Calculated properties

* PbHgTe2 (space group Amm2), at 4 GPa: rMS-RPBEl near-Fermi-level density of states (DOS, window half-width ≈ 0.2 eV) 0.437 states/eV per atom, average Fermi velocity 5.016 10⁵ m/s
* Ru3RhCo6 (space group P3m1), under uniaxial strain of +4.5% in the [1-100] direction: r2SCAN near-Fermi-level density of states (DOS, window half-width ≈ 0.2 eV) 1.014 states/eV per atom, near-E_F spin polarization -19.03 %, maximum atom-resolved spin moment 2.049 μB